Calculated properties

| Compound | Symmetry | Case | Functional | Result |
|---|---|---|---|---|
| Os4ZnAl6Si | P1 | - | DFT-r2SCAN | shear modulus G 124 GPa; elastic modulus 310 GPa |
| KTlIn2Se4 | P4/mcc | - | r2SCAN+rVV10 | net spin moment 0.00 Bohr magnetons per atom |
| potassium gallium oxide KGaO2 | #61 | (001) surface | DFT-r2SCAN | specific surface energy 1.00 J m⁻² |
| tetragonal Ba2YCu3O6 | - | - | r2SCAN+U | calculated minimum direct band gap 1.49 eV |